Computed values

HLE16 gives a 2D sheet of CdAt2 [P-3m1] (3 layers) a theoretical band-gap energy of 2.60 eV.